First-principles data

1. Zn₂CoF₆ (P4₂/mnm, no. 136): PET-OMat, harmonic, on a structure that the potential relaxed and DFT didn't lowest optical phonon at Γ (negative if imaginary) by a learned potential 49 cm⁻¹, highest phonon at Γ without the LO shift by a learned potential 484 cm⁻¹, lowest phonon among the waves that double the cell (negative if imaginary) by a learned potential 47 cm⁻¹, most imaginary phonon (negative, or 0 if there is none) by a learned potential 0 cm⁻¹, top of the phonon spectrum by a learned potential 501 cm⁻¹, mean phonon frequency by a learned potential 245 cm⁻¹
2. TiTcO₄ (P2₁/c, no. 14): r2SCAN meta-GGA volume 10.7 Å³/atom
3. CoNi (P-6m2), double counting: fixed, bands: pbesol, kelvin: 600: PBEsol+DMFT at 600 K with a fixed double counting, paramagnetic paramagnet's gap by DMFT 0.0 eV, mass enhancement by DMFT 2.19, electronic heat capacity coefficient γ by DMFT, per formula unit 35.4 mJ/(mol K²), paramagnet's largest lasting local moment along one axis by DMFT 0.90 μB, largest instantaneous local moment along one axis by DMFT 1.64 μB
4. ZnCrTiSe3S (Pmm2): r²SCAN+rVV10 formation energy -1.09 eV/atom